DFT results

* Sc3Os3Ge2B (Pnma), (010) surface: r2SCAN meta-GGA surface energy per unit area 1.73 J m⁻²
* PtS (platinum monosulfide) (P4$_{2}$/m, No. 84), temperature: 300: Boltzmann equation in the hybrid HSE06 direction-averaged lattice thermal conductivity κ$_{lat}$ at 300 K from the HSE06 phonon BTE 42.08 W/(m·K), lattice thermal conductivity along the least conductive direction at 300 K (BTE, HSE06) 38.99 W/(m·K), lattice thermal conductivity anisotropy ratio κ$_{max}$/κ$_{min}$ at 300 K (BTE, HSE06) 1.12, average phonon linewidth-to-frequency ratio at 300 K from the Boltzmann transport equation with HSE06 0.10 %
* Cs$_{3}$Lu$_{2}$Ge$_{3}$TaTeO$_{16}$ (Cm, No. 8): r²SCANh V/N 21.3 Å3/atom
* Pd$_{16}$Se$_{7}$ (I$\bar{4}$3m, No. 217): r2SCAN meta-GGA calculated density 9.45 g cm⁻³, signed distance to the hull of all other phases (positive above) 22 meV per atom, cohesive energy (E$_{coh}$) 3.86 eV atom⁻¹, density of states at the Fermi level 0.69 per eV per atom
* GaAl$_{3}$N$_{4}$ (R3m, No. 160), temperature: 300, grain: 20: Boltzmann equation in PET-MAD, on a structure that the potential relaxed and DFT didn't average lattice thermal conductivity at 300 K for a grain size of 20 nm (BTE, machine-learning potential) 21.22 W/(m·K)
* OsIr3Al4 (Im-3m), (110) surface: GGA-PBEsol surface energy per unit area 2.56 J m⁻²
* GdAuO3 (Pnma): r2SCAN meta-GGA calculated density 9.82 g cm⁻³, signed distance to the hull of all other phases (positive above) 100 meV per atom, cohesive energy (E$_{coh}$) 5.13 eV atom⁻¹
* Ac3Os (R-3c): r2SCAN meta-GGA V/N 40.5 Å3/atom
* Mg$_{2}$TiO$_{3}$ (P6$_{3}$/mmc, No. 194): r2SCAN meta-GGA calculated bandgap 1.34 eV
* LiSb3O8 (P21/c), bands: hse06, direction: fastest, kelvin: 300, field: 300, length: 50: ensemble Monte Carlo (on r²SCAN's valleys corrected by HSE06) electron v$_{d}$,max 2.29 10⁷ cm/s, field strength at which the electron drift velocity rises to 90% of its maximum 380 kV/cm, drift velocity of electrons in an electric field of 300 kV/cm 1.85 10⁷ cm/s, average carrier energy for electrons under a 300 kV/cm applied field 0.121 eV, average electron transit velocity for the first 50 nm traveled in a 300 kV/cm field 1.79 10⁷ cm/s, electron mobility parallel to the electric field (Monte Carlo) 210 cm² V⁻¹ s⁻¹
* Li$_{5}$NbO$_{5}$ (C2/m, No. 12): r2SCAN meta-GGA heat of formation -2.46 eV atom⁻¹
* Hf$_{4}$TaMo$_{7}$ (R$\bar{3}$m, No. 166): anisotropic Eliashberg theory in PBEsol, with spin-orbit coupling anisotropic Migdal–Eliashberg critical temperature T$_{c}$ with spin–orbit coupling (SOC) 0.0 K
* Ca$_{4}$YIr (I4/m, No. 87): r²SCAN, for the best-conducting or the mean polarisation (remark: above a zero of ε1 at 0.73 eV that is too damped to count) energy of the first plasmon for the polarisation of highest conductivity or averaged over polarisations 10.04 eV
* Ti3NbN4 (Pm-3m): phonons alone in r²SCAN, at 300 K electron λ$_{mfp}$ (300 K, r2SCAN, any SOC correction applied) 2.3 nm, phonon contribution to the electrical resistivity at 300 K 25.77 μΩ cm
* FeNiP$_{6}$ (C2/m, No. 12): r2SCAN meta-GGA V/N 14.4 Å3/atom
* MgF$_{2}$ (magnesium fluoride) (Pnma, No. 62): r²SCAN+U modulus of rigidity (G) 30 GPa, Young's modulus 71.5 GPa [measured: MgF2 (P42/mnm): shear modulus = 54.7 GPa, Young's modulus = 114 GPa (polycrystal)]